cyclo[C(CHCH3)CHCHCHCH] adsorbed on Si-terminated NiSi2(111) precovered with 15.6 Si per nm², 1.15 nm² of surface per periodic cell by rev-vdW-DF2 (remark: the surface itself rearranges; the layer rearranges into a lower form than its reference) → shortest bond from adsorbate C to surface Si 1.96 Å, longest C-C bond length within the adsorbate 1.53 Å
CO on CO-precovered (8.6 nm⁻²) Ni/Si-terminated NiSi(111), 1.16 nm² of surface per periodic cell by rev-vdW-DF2 (remark: the layer rearranges into a higher form than its reference, and a lower one may exist) → shortest bond from adsorbate C to surface Si 1.96 Å, C-O bond length within the adsorbate 1.19 Å
cyclo[CCHCHCHCHCH] adsorbed on Si-terminated Mo3Si(110) precovered with 17.7 Si per nm², 1.35 nm² of surface per periodic cell by rev-vdW-DF2 (remark: the surface itself rearranges; the search may have missed a lower arrangement of the layer) → shortest bond from adsorbate C to surface Si 1.87 Å, longest C-C bond length within the adsorbate 1.41 Å
CH3 adsorbed on Si-terminated NbSi2(10-12) precovered with 9.8 C per nm², 1.53 nm² cell by rev-vdW-DF2 (remark: the surface itself rearranges; the layer rearranges into a lower form than its reference; the layer has a lower arrangement that the search missed; the search may have missed a lower arrangement of the layer; may include a further rebuilding of the surface; the layer is metastable) → shortest bond from adsorbate C to surface Si 1.88 Å, C-H bond length within the adsorbate 1.10 Å
CoCp2 adsorbed on Co/Si-terminated CoSi(100) precovered with 14.1 Si per nm², 1.56 nm² of surface per periodic cell by rev-vdW-DF2 → shortest bond from adsorbate C to surface Si 1.99 Å, longest Co-C bond length within the adsorbate 2.10 Å, longest C-C bond length within the adsorbate 1.51 Å
CH3 adsorbed on Si-terminated tetragonal MoSi2(112) precovered with 8.1 Cl per nm², 1.24 nm² cell by rev-vdW-DF2 (remark: the surface itself rearranges; the layer rearranges into a higher form than its reference, and a lower one may exist; the layer has a lower arrangement that the search missed; may include a further rebuilding of the surface) → shortest bond from adsorbate C to surface Si 1.89 Å, C-H bond length within the adsorbate 1.10 Å